Computed values

## BaNi2Ga5 intermetallic (Immm)
SevenNet-l3i5 (machine-learned potential) results
VRH shear modulus G: 17.88 GPa
isotropic Young's modulus in the Voigt–Reuss–Hill (VRH) scheme: 47.69 GPa
isotropic Poisson ratio (VRH): 0.334
longitudinal acoustic velocity (polycrystalline average): 3.271 km/s
polycrystalline transverse sound velocity: 1.633 km/s
Debye temperature derived from elastic moduli: 205.6 K

## V5W3Pd4 (Imm2)
DFT-PBEsol results
VRH shear modulus G: 69.98 GPa
isotropic Young's modulus in the Voigt–Reuss–Hill (VRH) scheme: 190.7 GPa
energy per atom referenced to the I4mm-ordered phase with 50% unlike pairs: -75.53 meV atom⁻¹
isotropic Poisson ratio (VRH): 0.362
longitudinal acoustic velocity (polycrystalline average): 5.208 km/s
polycrystalline transverse sound velocity: 2.419 km/s

## Pb2Cd3SnSe6 (P3m1)
PET-OMAD-S (machine-learned potential) results
VRH shear modulus G: 23.42 GPa
isotropic Young's modulus in the Voigt–Reuss–Hill (VRH) scheme: 61.79 GPa
C11: 84.71 GPa
C12: 37.93 GPa
C13: 46.06 GPa
C33: 83.75 GPa

## GaIn3As3Sb (Amm2)
DFT-PBEsol results
VRH shear modulus G: 26.73 GPa
isotropic Young's modulus in the Voigt–Reuss–Hill (VRH) scheme: 68.90 GPa
isotropic Poisson ratio (VRH): 0.289
Vickers hardness (empirical model): 4.037 GPa
longitudinal acoustic velocity (polycrystalline average): 4.015 km/s
polycrystalline transverse sound velocity: 2.188 km/s

## Na2InBO4 (I-4)
DFT-PBEsol results
VRH shear modulus G: 32.96 GPa
isotropic Young's modulus in the Voigt–Reuss–Hill (VRH) scheme: 87.74 GPa
C11: 173.2 GPa
C12: 43.78 GPa
C13: 79.11 GPa

## Mn7Ru intermetallic (Im-3m)
hybrid DFT (HSE06) results
remark: doubtful
VRH shear modulus G: 32.89 GPa
isotropic Young's modulus in the Voigt–Reuss–Hill (VRH) scheme: 84.12 GPa
C11: 75.91 GPa
C12: 57.02 GPa
C44: 70.57 GPa
isotropic Poisson ratio (VRH): 0.279

## Y2Zn2Pb intermetallic (P4/mbm)
PET-OMAD-S (machine-learned potential) results
VRH shear modulus G: 37.10 GPa
isotropic Young's modulus in the Voigt–Reuss–Hill (VRH) scheme: 92.81 GPa
C11: 111.2 GPa
C12: 32.45 GPa
C13: 45.34 GPa
C33: 90.82 GPa

## In5PAs3Sb (Imm2)
DFT (r2SCAN) results
VRH shear modulus G: 27.73 GPa
isotropic Young's modulus in the Voigt–Reuss–Hill (VRH) scheme: 71.38 GPa
isotropic Poisson ratio (VRH): 0.287
Vickers hardness (empirical model): 4.188 GPa
longitudinal acoustic velocity (polycrystalline average): 4.140 km/s
polycrystalline transverse sound velocity: 2.263 km/s

## potassium tin iodide K2SnI6 (P21/c)
PET-OMat-S (machine-learned potential) results
VRH shear modulus G: 1.87 GPa
isotropic Young's modulus in the Voigt–Reuss–Hill (VRH) scheme: 5.08 GPa
relative energy vs. the Fm-3m polymorph: -33.10 meV atom⁻¹
isotropic Poisson ratio (VRH): 0.360
longitudinal acoustic velocity (polycrystalline average): 1.475 km/s
polycrystalline transverse sound velocity: 0.691 km/s

## cesium manganese cobalt chloride CsMnCoCl6 (P312)
MACE-MPA-0 (machine-learned potential) results
VRH shear modulus G: 6.70 GPa
isotropic Young's modulus in the Voigt–Reuss–Hill (VRH) scheme: 17.69 GPa
C11: 33.39 GPa
C12: 17.87 GPa
C13: 6.89 GPa
C33: 23.37 GPa

## lithium calcium magnesium chloride Li2CaMgCl6 (R3)
DFT (r2SCAN) results
VRH shear modulus G: 17.08 GPa
isotropic Young's modulus in the Voigt–Reuss–Hill (VRH) scheme: 43.96 GPa
C11: 56.25 GPa
C12: 23.20 GPa
C13: 22.96 GPa

## Co2Pd5Ni5 intermetallic (C2/m)
SevenNet-0 (machine-learned potential) results
VRH shear modulus G: 49.56 GPa
isotropic Young's modulus in the Voigt–Reuss–Hill (VRH) scheme: 136.7 GPa
isotropic Poisson ratio (VRH): 0.379
longitudinal acoustic velocity (polycrystalline average): 5.037 km/s
polycrystalline transverse sound velocity: 2.220 km/s
Debye temperature derived from elastic moduli: 317.4 K

## ordered Sr0.2Ca0.8Ag (P4/mmm)
PET-OMat-S (machine-learned potential) results
VRH shear modulus G: 13.37 GPa
isotropic Young's modulus in the Voigt–Reuss–Hill (VRH) scheme: 35.54 GPa
C11: 47.85 GPa
C12: 28.05 GPa
C13: 27.91 GPa
C33: 47.97 GPa

## MgY2S3 (P-3m1)
PET-OMat-S (machine-learned potential) results
VRH shear modulus G: 41.74 GPa
isotropic Young's modulus in the Voigt–Reuss–Hill (VRH) scheme: 106.8 GPa
C11: 128.4 GPa
C12: 52.77 GPa
C13: 59.00 GPa
C33: 126.0 GPa

## ordered Cd0.25Hg0.75S (R3m)
DFT-PBEsol results
VRH shear modulus G: 16.11 GPa
isotropic Young's modulus in the Voigt–Reuss–Hill (VRH) scheme: 44.40 GPa
C11: 88.46 GPa
C12: 49.88 GPa
C13: 43.89 GPa
C33: 92.81 GPa

## calcium cadmium oxide Ca2CdO3 (P-3m1)
DFT-PBEsol results
VRH shear modulus G: 63.03 GPa
isotropic Young's modulus in the Voigt–Reuss–Hill (VRH) scheme: 161.8 GPa
C11: 217.8 GPa
C12: 82.09 GPa
C13: 79.36 GPa